Calculated properties

SevenNet-0 (machine-learned potential) gives NbCoSi (space group P-62m, #189) (remark: doubtful: it relaxed to a cell whose proportions differ from the given one's by over 8%; without LO-TO splitting) a highest zone-center phonon frequency of 295 cm⁻¹.